First-principles data

We ran rev-vdW-DF2 on the band of the Mo-Cl stretch of Cl bonded to Mo (the lower in wavenumber of 2 such; one mode per cell) at the reacting site after the step O-MoCl4* + H2O → O-MoCl3(OH)* + HCl (earlier: MoCl5 binds at O-H and loses Cl as HCl) on (0001)-oriented α-Al2O3 with a hydroxylated surface (15.3 bridging OH sites/nm²) (in-plane cell area of 1.4 nm²) (remark: such values missed their lab check in r2SCAN+rVV10; the product may have lower forms; less sure, as it couples to atoms that were held) and found that its harmonic frequency ω is 300 cm^-1.